{"formula": "copper titanium telluride (Cu2TiTe3)", "sg": "#44", "xc": "HSE", "calculated direct gap Eg^dir [eV]": 1.25}